DFT results

Compound, Case, Theory, Remark, Mean nearest-neighbor distance of C [Å], Shortest nearest-neighbor distance of C [Å], Longest nearest-neighbor distance of C [Å], Displacement of C from the lattice site [Å], Magnetic moment per dopant [μB], Mean nearest-neighbor distance of the replaced atom in the undoped host [Å]
AlN (space group P63mc) doped with 1.3×10²¹ cm⁻³ C (2.78% of the Al sublattice), "periodic array of neutral dopants, at the undoped r2SCAN lattice, site symmetry m", DFT (r2SCAN), not checked against measurements, 1.804, 1.489, 2.724, 0.59, 1, 1.891
"carbon-doped cubic BN (space group F-43m), 1.56% N-site substitution, 1.3×10²¹ cm⁻³", "periodic array of neutral dopants, at the undoped r2SCAN lattice, site symmetry 3m", DFT (r2SCAN), "not checked against measurements; another form is close in energy, and other methods may prefer it", 1.597, 1.557, 1.717, 0.08, 1, 1.563